First-principles data

compound; case; functional; remark; carbon-13 contact hyperfine coupling [MHz]; anisotropic ¹³C HFC A_aniso (A∥ = A_iso + 2A_aniso) [MHz]
4H-silicon carbide; substitutional Pd impurity at the Si site, 4H polytype, charge 0, spin 1, on the hexagonal site of Si, about Cs symmetry, nucleus: C with 3 Si at 1.85 Å and 1 Pd at 2.08 Å, 2.08 Å from the atom with the most spin; r2SCAN on HSE06 geometries; "the ground state is unsure; in a test radical the isotropic part was over 25% off the all-electron value"; 31.1; 14.8
cubic diamond (carbon); substitutional Au dopant, charge -2, spin 1/2, about Cs symmetry, nucleus: C with 4 C at 1.52 to 1.55 Å, 5.35 Å from the atom with the most spin, mean of 2 alike; r2SCAN on HSE06 geometries; in a test radical the isotropic part was over 25% off the all-electron value; 28.2; 1.96